Simulation summary

Crystal; System; Method; Remark; d(C–H) [Å]; Height above the topmost non-hydrogen atom of the adsorbate-free surface [Å]
amorphous SiO2 with a surface OH density of 4.1 nm⁻²; "C atom (in a molecule with no bond to the surface; bonded to 2 H and 2 C; C-C 1.52 Å) of intact adsorbed butanal, coverage 0.69 per nm²"; r²SCAN+rVV10; "one small patch, and a learned potential made the glass; the surface is metastable, as it has a lower form; at best metastable, as a reacted form is lower"; 1.09; -0.5